Calculated properties

Formula, Symmetry, System, expt., Functional, Remark, Result
LaAuZn2Ga, "I-4m2, no. 119", -, -, HSE06 hybrid DFT, -, formation energy per atom -0.5 eV/atom
ScAl2N3, "P3m1, no. 156", under an applied pressure of 16 GPa, -, r2SCAN meta-GGA, -, "calculated direct gap Eg,dir 3.537 eV"
KIBr2, "R-3m, no. 166", -, -, AM05, -, calculated VBM–CBM gap 1.6 eV
rock-salt LaSe, -, -, "band gap 0 eV (NaCl type, a metal, no gap)", r2SCAN meta-GGA, -, calculated VBM–CBM gap 0.0 eV
Cs2InCl5, "I4mm, no. 107", -, -, PET-OMAD-S (machine-learned potential), -, formation energy per atom -1.6 eV/atom
AgCuCl6, P312, -, -, SevenNet-l3i5 (machine-learned potential), without LO-TO splitting, ω_max(Γ) 225 1/cm
RbAg3Te2, P-3m1, "+1.6% biaxial strain in the (0001) plane, other dimensions held", -, r2SCAN meta-GGA, -, avg. NN distance rNN 2.869 Å; shortest Rb nearest-neighbour distance 3.812 Å; largest Rb–ligand distance in the first coordination shell 3.812 Å
NbTi3C2, Pm, -, -, GGA-PBEsol, -, isotropic aggregate VP 6.564 km/s; transverse wave speed cT in a polycrystalline solid 3.124 km/s; Debye characteristic temperature from elastic data 444.0 K